{"compound": "D019 Ni₃In", "method": "BLYP", "density of electronic states g(E) within roughly 0.4 eV on either side of the Fermi level [states/eV per atom]": 1.123, "largest atomic spin magnetic moment [Bohr magnetons]": 0.163}
{"compound": "hexagonal Cu₃Sn", "space_group": "No. 194", "system": "W at the Sn position (WSn), 25% W doping", "method": "r2SCAN+SOC", "density of electronic states g(E) within roughly 0.4 eV on either side of the Fermi level [states/eV per atom]": 0.394}
{"compound": "tetragonal TaV₂Ga", "space_group": "No. 123", "method": "OFR2", "density of electronic states g(E) within roughly 0.4 eV on either side of the Fermi level [states/eV per atom]": 0.842}
{"compound": "monoclinic Mo₃Re₂S₁₀", "space_group": "No. 8", "method": "HSEsol+SOC", "remark": "doubtful: the average over energy may be far from the value at the Fermi level itself, and can even change the other way", "density of electronic states g(E) within roughly 0.4 eV on either side of the Fermi level [states/eV per atom]": 0.140}
{"compound": "rhombohedral SrB₂NbO₆", "space_group": "No. 148", "system": "neutral O vacancy (VO), supercell of 30 atoms", "method": "GGA-PBEsol", "density of electronic states g(E) within roughly 0.4 eV on either side of the Fermi level [states/eV per atom]": 0.371}
{"compound": "CrB-type zirconium monosilicide", "method": "r2SCAN-L", "density of electronic states g(E) within roughly 0.4 eV on either side of the Fermi level [states/eV per atom]": 0.347}
{"compound": "Hf4NbCN4", "space_group": "R3m", "method": "DFT-LDA", "density of electronic states g(E) within roughly 0.4 eV on either side of the Fermi level [states/eV per atom]": 0.319}
{"compound": "trigonal Ti₃InS₆", "space_group": "No. 164", "system": "neutral S self-interstitial (Sᵢ), supercell of 30 atoms", "method": "vdW-DF-C09", "remark": "doubtful: the cells may differ in a second way, such as a distortion that only some of them made, so their differences needn't come from the stated change", "density of electronic states g(E) within roughly 0.4 eV on either side of the Fermi level [states/eV per atom]": 0.363}
{"compound": "tetragonal RhPt₆Au", "space_group": "No. 123", "method": "r2SCAN meta-GGA", "density of electronic states g(E) within roughly 0.4 eV on either side of the Fermi level [states/eV per atom]": 1.421}
{"compound": "hexagonal Mg₇Zn", "space_group": "No. 187", "system": "neutral Mg-on-Zn antisite defect (MgZn), supercell of 48 atoms", "method": "rVV10", "remark": "doubtful", "density of electronic states g(E) within roughly 0.4 eV on either side of the Fermi level [states/eV per atom]": 0.343}
{"compound": "Y4InSe3", "space_group": "I4/mmm", "system": "P substituting for Se (site 2 of 2), 1 in 15", "method": "r2SCAN meta-GGA", "density of electronic states g(E) within roughly 0.4 eV on either side of the Fermi level [states/eV per atom]": 0.281}
{"compound": "Hf2Au2In", "space_group": "P42/mnm", "system": "Tl substituting for In, 1 in 8", "method": "HISS", "density of electronic states g(E) within roughly 0.4 eV on either side of the Fermi level [states/eV per atom]": 0.383}
{"compound": "TlAuSe", "space_group": "C2/m", "method": "r2SCAN meta-GGA", "density of electronic states g(E) within roughly 0.4 eV on either side of the Fermi level [states/eV per atom]": 0.083}
{"compound": "tetragonal Y₂Pd₅Si₂", "space_group": "No. 123", "system": "neutral Ar at an interstitial site (Arᵢ), supercell of 36 atoms", "method": "HSE06 hybrid DFT", "density of electronic states g(E) within roughly 0.4 eV on either side of the Fermi level [states/eV per atom]": 0.246}
{"compound": "tetragonal ZrCo₂Zn", "space_group": "No. 123", "system": "neutral Co vacancy (VCo), supercell of 32 atoms", "method": "r2SCAN meta-GGA", "density of electronic states g(E) within roughly 0.4 eV on either side of the Fermi level [states/eV per atom]": 0.418}
{"compound": "trigonal Y₃PtGa₃Sn₂", "space_group": "No. 157", "system": "neutral C at an interstitial site (Cᵢ), supercell of 27 atoms", "method": "HISS", "density of electronic states g(E) within roughly 0.4 eV on either side of the Fermi level [states/eV per atom]": 0.326}